Within MACE-MPA-0 (machine-learned potential), a neutral phosphorus-on-arsenic antisite (P_{As}) (next to 2 Al and 2 In) in In2AlPAs2 [No. 8] (36-atom simulation cell, with respect to the elemental phases) is found to have a defect formation energy of -0.1 eV.

the V2WGe6 (001) surface [No. 21] (13.3-Å-thick slab) was studied in PBE, where its surface formation energy equals 1.3 J/m2.

When bulk Ga2O3 (corundum, R-3c) is measured, the smallest direct gap is 5.32 eV. the alpha-gallium sesquioxide (0001) surface (9.1-Å-thick slab) was studied in PBE+D3(BJ), where its calculated smallest direct gap equals 2.676 eV.

Within PET-MAD-S 1.6 (machine-learned potential), antimony at the silicon position (Sb_{Si}) in CrB-type calcium monosilicide (1-in-16 replacement) is found to have an energy of substitution of -0.4 eV.

A neutral vacancy on the titanium sublattice (V_{Ti}) in B2 TiZn [No. 221] (in the titanium-rich limit, using a cell of 32 atoms) was studied in PBEsol, where its defect formation energy equals 2.0 eV.

ScZnSi [No. 187] was studied in r2SCAN+D3(BJ)-ATM, where its electronic density of states near the Fermi level (within about 0.4 eV) equals 0.389 states/eV per atom.

The (100) surface of BaTa2O6 [Pbam] (6.1 Å film) was studied in PBEsol, where its surface formation energy equals 0.9 J/m2.

A neutral vacancy on the hafnium sublattice (V_{Hf}) in HfZr2CN2 [No. 156] (24-atom simulation cell, with respect to the elemental phases) was studied in PBE, where its defect formation energy equals 5.1 eV.